DFT results

Ca4Pd4Si3 (C2/c); DFT (PBEsol); Tc (μ* = 0.10): 0.41 K; Tc (μ* = 0.16): 0.00 K
L21-Ni2TiAl; r2SCAN meta-GGA; Tc (μ* = 0.10): 4.0 K; Tc (μ* = 0.16): 1.8 K
intermetallic SrAuAl6 (P4/mmm, tetragonal); r2SCAN meta-GGA; Tc (μ* = 0.10): 0.00 K; Tc (μ* = 0.16): 0.00 K
niobium sulfide (Nb5S4) (I4/m, tetragonal); r2SCAN meta-GGA; Tc (μ* = 0.10): 8.7 K; Tc (μ* = 0.16): 4.9 K
full-Heusler Ni2ZrSn; r2SCAN meta-GGA; Tc (μ* = 0.10): 3.7 K; Tc (μ* = 0.16): 2.1 K
Zr3C2N (P-3m1, trigonal); r2SCAN meta-GGA; Tc (μ* = 0.10): 0.28 K; Tc (μ* = 0.16): 0.00 K
intermetallic RhPtZn2 (Fm-3m, cubic); r2SCAN meta-GGA; Tc (μ* = 0.10): 0.00 K; Tc (μ* = 0.16): 0.00 K
intermetallic AuIn2 (Fm-3m, cubic); r2SCAN meta-GGA; Tc (μ* = 0.10): 0.38 K; Tc (μ* = 0.16): 0.00 K
Sc5GeS4 (I4/m, tetragonal); r2SCAN meta-GGA; Tc (μ* = 0.10): 1.0 K; Tc (μ* = 0.16): 0.14 K
Sc4ZrN5 (Immm); r2SCAN meta-GGA; Tc (μ* = 0.10): 0.14 K; Tc (μ* = 0.16): 0.00 K
Y8C3NS4 (R-3m, rhombohedral); r2SCAN meta-GGA; Tc (μ* = 0.10): 0.00 K; Tc (μ* = 0.16): 0.00 K
intermetallic Li8Pb3 (R-3m, rhombohedral); PBEsol+SOC; Tc (μ* = 0.10): 0.16 K; Tc (μ* = 0.16): 0.00 K
palladium telluride (Pd3Te4) (Fd-3m, cubic); r2SCAN meta-GGA; Tc (μ* = 0.10): 0.77 K; Tc (μ* = 0.16): 0.16 K
hafnium aluminum carbide (HfAl4C4) (P-3m1, trigonal); PBEsol+SOC; Tc (μ* = 0.10): 0.00 K; Tc (μ* = 0.16): 0.00 K
intermetallic MgCuSn (F-43m, cubic); r2SCAN meta-GGA; Tc (μ* = 0.10): 0.00 K; Tc (μ* = 0.16): 0.00 K
intermetallic MgAgZn4 (F-43m, cubic); r2SCAN meta-GGA; Tc (μ* = 0.10): 0.34 K; Tc (μ* = 0.16): 0.00 K
rock-salt TiC; r2SCAN meta-GGA; Tc (μ* = 0.10): 0.00 K; Tc (μ* = 0.16): 0.00 K
potassium copper selenide (KCu4Se3) (P4/mmm, tetragonal); r2SCAN meta-GGA; Tc (μ* = 0.10): 0.00 K; Tc (μ* = 0.16): 0.00 K
D019 TiAl3; r2SCAN meta-GGA; Tc (μ* = 0.10): 1.5 K; Tc (μ* = 0.16): 0.26 K
intermetallic Sc3Ir2PdSn3 (P-62m, hexagonal); PBEsol+SOC; Tc (μ* = 0.10): 0.00 K; Tc (μ* = 0.16): 0.00 K
Cu3AsSe4 (P-43m, cubic); r2SCAN meta-GGA; Tc (μ* = 0.10): 0.10 K; Tc (μ* = 0.16): 0.00 K
titanium niobium gallium carbide (TiNb3Ga2C2) (P3m1, trigonal); r2SCAN meta-GGA; Tc (μ* = 0.10): 0.30 K; Tc (μ* = 0.16): 0.00 K
intermetallic Ta3Ga2 (P4/mbm, tetragonal); PBEsol+SOC; Tc (μ* = 0.10): 0.00 K; Tc (μ* = 0.16): 0.00 K
rhenium arsenide (Re3As7) (Im-3m, cubic); r2SCAN meta-GGA; Tc (μ* = 0.10): 19 K; Tc (μ* = 0.16): 14 K